DFT results

monoclinic Ni₂CoTi₃GeSi₂ (space group Pm) | DFT-PBEsol | density of states within about 0.4 eV of the Fermi energy 0.731 states/eV per atom | ΔE_mix vs. P6̄ Ti₃Co₃GeSi₂ and P6̄ Ti₃Ni₃GeSi₂ 4.192 meV per atom
(112̄0) hexagonal Cu₂La surface (space group P6/mmm), 6.4 Å thick film | PBE+D4 | density of states within about 0.2 eV of the Fermi energy 0.890 states/eV per atom